* amorphous 3:2:1 indium-gallium-zinc oxide, In atom (bonded to 6 O; 3.99 Å from the defect) at an O vacancy holding one H (charge -1; as H on metal; the missing O was bonded to 2 In, 1 Ga and 1 Zn; nearest metals Zn at 1.8 Å, Ga at 2.0 Å, In at 2.2 Å, In at 2.6 Å and In at 3.3 Å): LAK on r²SCAN geometries (remark: such values missed their lab check, which had only other elements; a learned potential made the glass; it may ionize in a larger cell; metals trap two of the electrons, and in HSE06 such forms are almost never as stable as charge +1; includes a lasting rearrangement of the glass) ¹¹⁵In quadrupole coupling C_Q (eQV_zz/h) 125 MHz
* amorphous 2:1:3 indium-gallium-zinc oxide, In atom (bonded to 6 O at 2.12 to 2.59 Å), quenched structure 5, no defects: r²SCAN (remark: such values missed their lab check, which had only other elements; a learned potential made the glass; the sign means little, as η is near 1) ¹¹⁵In quadrupole coupling C_Q (eQV_zz/h) -183 MHz, EFG asymmetry parameter η 0.92
* amorphous In-Zn-O with In:Zn = 1:3, In atom (bonded to 5 O; to 6 O without the defect; 2.50 Å from the defect) at an O vacancy (charge +2; the missing O was bonded to 1 In and 3 Zn; nearest metals Zn at 2.1 Å, Zn at 2.1 Å, In at 2.5 Å, Zn at 2.8 Å and In at 3.3 Å): LAK on r²SCAN geometries (remark: such values missed their lab check, which had only other elements; a learned potential made the glass; the sign means little, as η is near 1) ¹¹⁵In quadrupole coupling C_Q (eQV_zz/h) -256 MHz
* amorphous 3:1:1 indium-gallium-zinc oxide, In atom (bonded to 5 O at 2.11 to 2.26 Å), quenched structure 6, no defects: r²SCAN (remark: such values missed their lab check, which had only other elements; a learned potential made the glass) ¹¹⁵In quadrupole coupling C_Q (eQV_zz/h) 326 MHz, EFG asymmetry parameter η 0.45
* amorphous 5:1:6 indium-gallium-zinc oxide, In atom (neighbours O at 2.09, 2.11, 2.25 and 2.26 Å; H at 1.82 Å; nearest metal Zn at 2.86 Å; 1.82 Å from the defect) at an O vacancy with one H 2.4 Å away (charge -1; as H on metal; the missing O was bonded to 1 In and 2 Zn; the metals nearest to the vacant site are Zn at 1.5 Å, Zn at 1.6 Å, In at 2.4 Å, Zn at 2.8 Å and Zn at 2.9 Å): r²SCAN (remark: such values missed their lab check, which had only other elements; a learned potential made the glass; it may ionize in a larger cell; metals trap two of the electrons, and in HSE06 such forms are almost never as stable as charge +1) ¹¹⁵In quadrupole coupling C_Q (eQV_zz/h) 289 MHz, EFG asymmetry parameter η 0.68
* a-InGaZnO<sub>4</sub> obtained at a quenching rate of 3 K ps⁻¹, In atom (bonded to 6 O; 3.73 Å from the defect) at an O vacancy (charge +2; the missing O was bonded to 2 In, 1 Ga and 1 Zn; nearest metals Zn at 2.3 Å, Ga at 2.3 Å, In at 2.4 Å, In at 2.4 Å and Zn at 3.7 Å): LAK on r²SCAN geometries (remark: such values missed their lab check, which had only other elements; a learned potential made the glass) ¹¹⁵In quadrupole coupling C_Q (eQV_zz/h) -269 MHz
* amorphous In-Ga oxide (In:Ga = 1:5), In atom (bonded to 5 O at 2.13 to 2.20 Å), defect-free, quenched sample 8: r²SCAN (remark: such values missed their lab check, which had only other elements; a learned potential made the glass) ¹¹⁵In quadrupole coupling C_Q (eQV_zz/h) 235 MHz, EFG asymmetry parameter η 0.89
* amorphous 2:3:1 indium-gallium-zinc oxide, In atom (bonded to 5 O; 3.08 Å from the defect) at an O vacancy holding one H (charge -1; as H on metal; the missing O was bonded to 2 In and 2 Ga; nearest metals Ga at 1.8 Å, In at 2.4 Å, Ga at 2.5 Å, In at 3.1 Å and In at 3.3 Å): r²SCAN (remark: such values missed their lab check, which had only other elements; a learned potential made the glass; it may ionize in a larger cell; metals trap two of the electrons, and in HSE06 such forms are almost never as stable as charge +1) ¹¹⁵In quadrupole coupling C_Q (eQV_zz/h) 329 MHz, EFG asymmetry parameter η 0.08